Calculated properties

[DFT-r2SCAN] intermetallic CuAg2Zn5 (I4/mmm): copper electric field gradient (Vzz) = 0.82 ×10²¹ V/m², ηQ(Cu) = 0.00, magnitude of CQ(Cu) = 4.37 MHz, highest ν_NQR(Cu) = 2.18 MHz, silver electric field gradient (Vzz) = 2.66 ×10²¹ V/m², ηQ(Ag) = 0.00
[r2SCAN+rVV10] LaGd3O4Br4 (Amm2): lanthanum electric field gradient (Vzz) = 7.01 ×10²¹ V/m², ηQ(La) = 0.19, magnitude of CQ(La) = 34.9 MHz, highest ν_NQR(La) = 7.46 MHz
[DFT-r2SCAN] YScGe2O7 (C2): yttrium electric field gradient (Vzz) = 12.5 ×10²¹ V/m², ηQ(Y) = 0.81, scandium electric field gradient (Vzz) = -3.31 ×10²¹ V/m², ηQ(Sc) = 0.45, magnitude of CQ(Sc) = 17.6 MHz, highest ν_NQR(Sc) = 3.69 MHz
[DFT-r2SCAN] rubidium palladium sulfide Rb2Pd3S4 (Fddd): rubidium electric field gradient (Vzz) = -2.67 ×10²¹ V/m², ηQ(Rb) = 0.10, magnitude of CQ(Rb) = 8.61 MHz, highest ν_NQR(Rb) = 4.31 MHz, sulfur electric field gradient (Vzz) = -1.74 ×10²¹ V/m², ηQ(S) = 0.65
[DFT-r2SCAN] intermetallic Ba3PdAu3 (Imm2): palladium electric field gradient (Vzz) = 9.49 ×10²¹ V/m², ηQ(Pd) = 0.18, magnitude of CQ(Pd) = 151 MHz, highest ν_NQR(Pd) = 45.1 MHz
[r2SCAN+rVV10] barium scandium tantalum selenide Ba2ScTaSe6 (Fm-3m): barium electric field gradient (Vzz) = 0.00 ×10²¹ V/m², scandium electric field gradient (Vzz) = 0.00 ×10²¹ V/m², tantalum electric field gradient (Vzz) = 0.00 ×10²¹ V/m², selenium electric field gradient (Vzz) = 5.24 ×10²¹ V/m², ηQ(Se) = 0.00
[DFT-r2SCAN] holmium nickel germanide Ho3NiGe2 (Pnma): nickel electric field gradient (Vzz) = 7.95 ×10²¹ V/m², ηQ(Ni) = 0.41, magnitude of CQ(Ni) = 31.1 MHz, highest ν_NQR(Ni) = 16.0 MHz
[DFT-r2SCAN] intermetallic Ti6RhGa5 (Immm): rhodium electric field gradient (Vzz) = -8.27 ×10²¹ V/m², ηQ(Rh) = 0.65
[r2SCAN+U+rVV10] molybdenum iodide MoI3 (P63/mcm): molybdenum electric field gradient (Vzz) = -0.57 ×10²¹ V/m², ηQ(Mo) = 0.01, magnitude of CQ(Mo) = 0.301 MHz, highest ν_NQR(Mo) = 0.090 MHz, iodine electric field gradient (Vzz) = -43.3 ×10²¹ V/m², ηQ(I) = 0.27
[r2SCAN+rVV10] Sb4Te2S (R-3m): sulfur electric field gradient (Vzz) = -0.42 ×10²¹ V/m², ηQ(S) = 0.00, magnitude of CQ(S) = 0.710 MHz, highest ν_NQR(S) = 0.355 MHz
[DFT-r2SCAN] Mg4Pd2Pt (R-3m): palladium electric field gradient (Vzz) = 1.03 ×10²¹ V/m², ηQ(Pd) = 0.00, magnitude of CQ(Pd) = 16.4 MHz, highest ν_NQR(Pd) = 4.92 MHz
[DFT-r2SCAN] intermetallic Y3Ni2Ag (P4/mmm): nickel electric field gradient (Vzz) = 0.28 ×10²¹ V/m², ηQ(Ni) = 0.00, magnitude of CQ(Ni) = 1.09 MHz, highest ν_NQR(Ni) = 0.544 MHz, silver electric field gradient (Vzz) = -0.49 ×10²¹ V/m², ηQ(Ag) = 0.00
[DFT-r2SCAN] molybdenum manganese aluminum carbide MoMnAlC (P-3m1): molybdenum electric field gradient (Vzz) = 2.18 ×10²¹ V/m², ηQ(Mo) = 0.00, magnitude of CQ(Mo) = 1.16 MHz, highest ν_NQR(Mo) = 0.348 MHz, manganese electric field gradient (Vzz) = -0.06 ×10²¹ V/m², ηQ(Mn) = 0.00
[DFT-r2SCAN] CeEuN2 (R-3m): europium electric field gradient (Vzz) = -5.30 ×10²¹ V/m², ηQ(Eu) = 0.00, magnitude of CQ(Eu) = 116 MHz, highest ν_NQR(Eu) = 34.7 MHz, nitrogen electric field gradient (Vzz) = 0.44 ×10²¹ V/m², ηQ(N) = 0.00
[DFT-r2SCAN] cesium potassium zinc fluoride Cs2KZn2F7 (I4/mmm): cesium electric field gradient (Vzz) = 3.67 ×10²¹ V/m², ηQ(Cs) = 0.00, magnitude of CQ(Cs) = 0.304 MHz, highest ν_NQR(Cs) = 0.065 MHz, potassium electric field gradient (Vzz) = -0.025 ×10²¹ V/m², ηQ(K) = 0.00
[r2SCAN+rVV10] C6H12N2O7Te (P-1): tellurium electric field gradient (Vzz) = 4.16 ×10²¹ V/m², ηQ(Te) = 0.92